First-principles data

Q: What does r2SCAN ΔSCF on r2SCAN+rVV10 geometries give for a surface Al atom (bonded to 3 O, and to O of the adsorbate; 0.3 Å above the adsorbate-free surface's top heavy atom) beside intact adsorbed EtCOOH on pristine (0001) facet of α-phase Al2O3 (0.73 nm⁻² coverage) (remark: its calibration, in a metal, may not carry over; at best metastable, as a reacted form is lower)?
A: The aluminum 2p3/2 ionisation energy referred to the adsorbate-free surface's vacuum level after calibration against a single measured line is 78.56 eV.